Simulation summary

NaSnN (#186), (10-10) facet; r²SCAN+rVV10; E_vac − E_VBM 3.1 eV
Na2NiBeGa4As3 (R3m), spin-orbit: if heavy; DFT-r2SCAN; ρph(300 K) along the most conductive axis 19.01 uOhm cm; resistivity anisotropy ρ_max/ρ_min 716.00; r2SCAN Ziman electron-phonon resistivity at 77 K, SOC-corrected where applicable 4.43 uOhm cm; temperature coefficient of the phonon-limited resistivity at 300 K (r2SCAN, with any spin-orbit correction) 0.364 % per K; Drude momentum relaxation time of electrons at 300 K in r2SCAN, with any spin-orbit coupling correction included 19.6 fs; plasma frequency (r2SCAN, with any SOC correction) 2.96 eV
kotulskite (palladium monotelluride) (#194); DFT-r2SCAN; electrical resistivity of a square nanowire 8 nm wide at 300 K (r2SCAN) 32.4 uOhm cm
Te2Se (P21212), temperature: 300, bands: hse06, carriers: holes, doping: 19; r²SCAN's bands fitted to HSE06's (with spin-orbit coupling); HSE06+SOC band gap of the bands used 1.62 eV
TiTe5 (#63); vdW-DF-cx; magnetization M 0.0 μB per atom
NaSbSe2 (#15); DFT-r2SCAN; formation energy from the elements -0.8 eV/atom
Ti3BeB5 (#38), spin-orbit: if heavy; phonons alone in r²SCAN, at 300 K; intrinsic (phonon-limited) resistivity ρ at 300 K 9.20 uOhm cm; electron λ_mfp (300 K, r2SCAN, any SOC correction applied) 16.5 nm
trifluorosulfonium tetrafluoroborate (#196); r²SCAN+rVV10; calculated density 1.65 g/cm^3; formation energy ΔEcp relative to the most competing phases 56 meV/atom; cohesive energy 4.02 eV/atom
MgGaB6 (Cmce); r²SCAN+rVV10; cell volume per atom 9 Å3/atom
KSrNbWO6 (#47); optB86b-vdW; formation energy from the elements -2.7 eV/atom
tribarium tungstate (#88), temperature: 200; Boltzmann equation in r²SCAN+U; average lattice thermal conductivity at 200 K from the Boltzmann transport equation with r2SCAN+U 0.96 W/mK; r2SCAN+U BTE phonon thermal conductivity κph in the direction of poorest heat conduction at 200 K 0.86 W/mK; ratio of maximum to minimum directional lattice thermal conductivity at 200 K from the Boltzmann transport equation with r2SCAN+U 1.16; mean fractional linewidth ⟨Γ/ω⟩ at T = 200 K from the r2SCAN+U phonon Boltzmann equation 3.73 %; proportion of κ_lat due to intermode phonon tunnelling at 200 K (Boltzmann transport, r²SCAN+U) 45.41 %
LiZrPtIn (#216), carriers: holes; PBEsol, with the gap widened to HSE06's; high-frequency dielectric constant with the band gap corrected to the HSE06 value 16.8; static permittivity εs (HSE06-corrected band gap) 24.8